Computed values

At the r2SCAN+rVV10 level, Tl2ZnSiSe4 (I-42m) shows an energy above hull (E_hull) of 6 meV per atom, a cohesive energy of 3.36 eV atom⁻¹, a crystal density of 6.67 g/cm3 and an energy of formation including the spin-orbit interaction of -0.575 eV atom⁻¹.
At the r2SCAN+rVV10 level, Rb3KIn2I6 (C2/m) shows a number of electrons in occupied 5p states per In atom of 0.9, a number of electrons in occupied 5p states per I atom of 5.6 and an occupied I 5p band center relative to the valence band maximum of -1.58 eV.
At the r2SCAN+rVV10 level, Ba2CuHfSe5 (Cmc21) shows a computed E_g of 0.00 eV.
At the r2SCAN meta-GGA level, MgIrPtZn (F-43m) shows an imaginary part of the interband dielectric function at 3 eV of 9.1 and an imaginary part of the interband dielectric function at 5 eV of 6.3.
According to HSE06 hybrid DFT, KCe2Ag3S6 (C2/m) has a computed E_g of 1.31 eV.
At the r2SCAN meta-GGA level, TiTa3Cr8 (R3m) shows an imaginary part of the interband dielectric function at 0.5 eV of 39, an imaginary part of the interband dielectric function at 0.75 eV of 25, an imaginary part of the interband dielectric function at 1 eV of 22, an imaginary part of the interband dielectric function at 1.25 eV of 31, an imaginary part of the interband dielectric function at 1.5 eV of 39 and an imaginary part of the interband dielectric function at 2 eV of 50.
According to HSE06 hybrid DFT, AgSbBr4 (C2/c) has a computed E_g^dir of 2.89 eV, a computed energy gap including spin-orbit interaction of 2.65 eV and a computed direct band gap with SOC of 2.74 eV.
At the r2SCAN+U shifted to the HSE06 gap level, SmErCr2O8 (F222) shows a long-wavelength refractive index of 2.15, an electronic part of the relative permittivity (ε_el) of 4.64, a real part of the complex refractive index at 589 nm of 2.51, a Δn (long-wavelength limit) of 0.181, a double refraction for 589 nm light of 0.177 and an energy at which direct absorption first reaches 1 per micrometre of 2.30 eV.
According to r2SCAN+rVV10, Bi-IV has a N_6s(E_F) of Bi in states/(eV·Bi atom) of 0.027 and a N_6p(E_F) of Bi in states/(eV·Bi atom) of 0.41.
According to r2SCAN meta-GGA, Rh6IrAl (P4/mmm) has an imaginary part of the interband dielectric function at 3 eV of 18 and an imaginary part of the interband dielectric function at 5 eV of 5.5.
According to r2SCAN meta-GGA, Cr2SiB2 (Cmmm) has an average Bader charge of Cr of 0.70 e, an average Bader charge of Si of 0.45 e and an average Bader charge of B of -0.93 e.
According to r2SCAN+rVV10, Tl3SBr (C2/m) has a principal EFG component V_zz at the S site of -2.29 ×10²¹ V/m², an asymmetry parameter of the electric field gradient at S of 0.75, a magnitude of the S quadrupole coupling constant of 3.84 MHz, a highest nuclear quadrupole resonance frequency of sulfur of 2.09 MHz, a principal EFG component V_zz at the Br site of -2.78 ×10²¹ V/m² and an asymmetry parameter of the electric field gradient at Br of 0.59.
At the r2SCAN + SOC level, YTi2TaO8 (C2/m) shows a spin-splitting energy ΔE (VB) of 0.00 meV, a spin-splitting parameter α of the valence band of 0.00 eV Å, a conduction band spin-splitting energy of 0.00 meV and a conduction-band spin-splitting coefficient α of 0.00 eV Å.
According to HSE06 hybrid DFT, Rb2Pu2HfS6 (C2/m) has a computed E_g of 2.34 eV.
At the r2SCAN meta-GGA level, MnCu6Zn2 (C2/m) shows a C44 of 83.8 GPa, a C55 of 44.0 GPa, a C66 of 87.6 GPa, a C15 of 27.6 GPa, a C25 of -0.6 GPa and a C35 of -26.2 GPa.
At the r2SCAN+rVV10 level, RbAgZrSe2S (P2_1/m) shows a minimum Ag–Se interatomic distance of 2.59 Å, a minimum Zr–S interatomic distance of 2.61 Å, a minimum Zr–Se interatomic distance of 2.66 Å and a minimum Rb–S interatomic distance of 3.32 Å.